First-principles data

formula & space group & functional & E$_{form}$ [eV/atom] \\
\hline
MnTi3Cl8 & P-3m1 & r2SCAN+U+rVV10 & -1.82 \\
CdZnSeS & R3m & HSE06 & -0.83 \\